Computed values

At the PBEsol + transition-state theory with r2SCAN vibrations level, the Si vacancy on the Si-terminated (101) surface of C11b WSi2 (unreconstructed surface, lowest-energy termination) (remark: the same calculation in r2SCAN missed its lab check on pure metals' adatoms; this ideal face wouldn't be stable in equilibrium) shows a log10 of the defect's own diffusion coefficient in cm²/s at 300 °C (along [010]) of -11.7.